Computed values

B2GP-PLYP-D3(BJ)//ωB97X-D3(BJ) run on gaseous As(CF3)3, name: tris(trifluoromethyl)arsine (remark: not checked against measurements) finished: adiabatic electron affinity = 0.87 eV, anion vertical detachment energy = 2.93 eV
ωB97M-V//ωB97X-D3(BJ) run on gaseous CHCC (remark: not checked against measurements; a ground state's spin is unsure) finished: adiabatic electron affinity = 1.90 eV